First-principles data

DFT (PBEsol) run on LiMg2Ga2 [P4/m, #83] finished: volume = 17.9 Å³ per atom
r²SCAN+rVV10 run on CuGaGeTe4 [I-4, #82] finished: volume = 29.3 Å³ per atom
r²SCAN+rVV10 run on LiInGeTe4 [I-4] finished: volume = 33.7 Å³ per atom
DFT (PBEsol) run on ZrPtP [Pnma, #62] finished: volume = 15.7 Å³ per atom